Calculated properties

Formula & System & Method & Remark & Result \\
\hline
(101) face of α-cristobalite (SiO$_2$) bearing 4.9 single silanols (≡Si–OH) per square nanometre & reaction O-SiH2(NEt2)* + N2H4 → O-SiH2(NHNH2)* + HNEt2 (co-reactant's ligand exchange; following O-H* + SiH2(NEt2)2 → O-SiH2(NEt2)* + HNEt2; the grafted Si is bonded to one O of the surface), lateral cell size 1.63 nm² & r2SCAN+rVV10 & not checked against measurements & E(pre-reaction complex) − E(surface) − E(gas-phase reactant) -0.90 eV; final-state energy with the by-product desorbed, referenced to the isolated reactants 0.09 eV; ΔE from infinitely separated reactants to infinitely separated products for the best of the sites tested -0.18 eV \\
Si(110), with one H on each top Si atom & reaction Si-H* + InMe3 → Si-InMe2* + CH4 (ligand exchange on a hydrogen-ended surface), 1.25 nm² cell & HSE06-D3(BJ)//r2SCAN+rVV10 & not checked against measurements & E(pre-reaction complex) − E(surface) − E(gas-phase reactant) -0.56 eV; final-state energy with the by-product desorbed, referenced to the isolated reactants -1.35 eV; reaction energy ΔE$_r$ before product desorption, referenced to the separated reactants -1.47 eV; desorption energy of the gas-phase product 0.12 eV \\